Computed values

a-Si<sub>3</sub>N<sub>4</sub> with 4.3 NH<sub>2</sub>/nm² and 4.3 NH/nm², reaction [CH3O3S]* + HfCp(NMe2)3 → NMe2* + [CH3O3S]Hf(C5H5)(NMe2)2 (HfCp(NMe2)3 = (cyclopentadienyl)tris(dimethylamido)hafnium) at a full inhibitor layer of methanesulfonic acid (bound by MeSO3H + NH2* → CH3SO3* + NH3; 3.4 per nm²), less one molecule per cell,, at a gas pressure of 10 Pa, in a 1.16 nm² simulation cell by transition-state theory on ωB97M-V//r2SCAN+rVV10 (remark: not checked against measurements; a higher saddle may lie on the way; an unconfirmed saddle; its edge-sharing tetrahedra may be unusually reactive; one patch of a glass that a learned potential made; the slab has a lower form; with estimated vibrations) => log10 of the surface reaction rate constant relative to the adsorbed state, k in s⁻¹, T = 250 °C -18.8
disordered RuO<sub>2</sub> layer on Ru(0001), with 3.8 OH per nm² (a model of ruthenium's native oxide), reaction O-H* + Ru(tmm)(CO)3 → O-Ru(CO)3(tmm·H)* (Ru(tmm)(CO)3 = tricarbonyl(trimethylenemethane)ruthenium) at a full inhibitor layer of (dimethylamino)trimethylsilane (bound by SiMe3(NMe2) + H* → SiC3H9* + C2H7N; 2.5 per nm²), at a gas pressure of 10 Pa, in a 1.57 nm² simulation cell by transition-state theory on optB88-vdW//r2SCAN+rVV10 (remark: not checked against measurements; a surface atom is drawn up, over an unknown barrier; from a constrained structure, not a true saddle; its electronic state is in doubt; one patch of a glass that a learned potential made; the true top may be higher; with estimated vibrations) => log10 of the surface reaction rate constant relative to the adsorbed state, k in s⁻¹, T = 250 °C -8.5
amorphous SiO2 with 4.1 OH per nm², reaction O-[C4H12NSi]* + AlMe2(OiPr) → O-AlMe(OiPr)* + [C4H12NSi]Me (AlMe2(OiPr) = isopropoxodimethylaluminium) at a full inhibitor layer of bis(dimethylamino)dimethylsilane (bound by SiMe2(NMe2)2 + H* → SiC4H12N* + C2H7N; 2.1 per nm²), 1.45 nm² cell, gas at 10 Pa by transition-state theory on rev-vdW-DF2//r2SCAN+rVV10 (remark: not checked against measurements; one patch of a glass that a learned potential made; the slab has a lower form; with estimated vibrations) => log10 of the surface reaction rate constant relative to the adsorbed state, k in s⁻¹, T = 250 °C -6.8
clean copper (111) surface, reaction Hf(OtBu)4 → Hf(OtBu)3* + OtBu* (Hf(OtBu)4 = tetrakis(tert-butoxo)hafnium) at a full inhibitor layer of 3-hexyne (bound by hexyne → C6H9* + ½ H2; 2.7 per nm²), less one molecule per cell,, at a gas pressure of 10 Pa, in a 1.48 nm² simulation cell by transition-state theory on optB88-vdW//r2SCAN+rVV10 (remark: not checked against measurements; the inhibitors move aside, over an unknown barrier; with estimated vibrations) => log10 of the surface reaction rate constant relative to the adsorbed state, k in s⁻¹, T = 250 °C -7.7